First-principles data

| Compound | Symmetry | Functional | Result |
|---|---|---|---|
| HfIrGe | Pnma | r²SCAN | elastic constant C$_{11}$ 311 GPa; elastic constant C$_{12}$ 148 GPa; elastic constant C$_{13}$ 145 GPa; elastic constant C$_{22}$ 315 GPa; elastic constant C$_{23}$ 170 GPa; elastic constant C$_{33}$ 353 GPa |
| La$_{4}$PtN$_{2}$Te$_{2}$ | C2/m | r2SCAN+rVV10 | elastic constant C$_{46}$ 0.6 GPa |